First-principles data

CdPb4S3Se2 (space group I4mm), biaxially strained by +1.5% in the (110) plane | HSE06 | strain perpendicular to the (110) plane -0.285 %
B2NP (space group P-4m2), biaxially strained by -1.5% in the (110) plane | r²SCAN | strain perpendicular to the (110) plane 0.641 %
Mo2IrSi3 (space group P4/mmm), +3% biaxial strain in the (110) plane | r²SCAN | strain perpendicular to the (110) plane -3.296 %
T′-CuLa2O4, biaxially strained by +3% in the (110) plane | r²SCAN | strain perpendicular to the (110) plane -1.418 %
stannite Cu2CdSiTe4 (space group I-42m), +3% biaxial strain in the (110) plane | r²SCAN | strain perpendicular to the (110) plane -2.063 %
Ti5MoCo4 (space group P4/mmm), +1.5% biaxial strain in the (110) plane | r²SCAN | strain perpendicular to the (110) plane -1.575 %
GaNaO4Zn2 (space group I-42m), biaxially strained by +1% in the (110) plane | r²SCAN | strain perpendicular to the (110) plane -1.065 %
Ru5Si4Ta (space group P4/mmm), biaxially strained by +0.75% in the (110) plane | r²SCAN | strain perpendicular to the (110) plane -0.771 %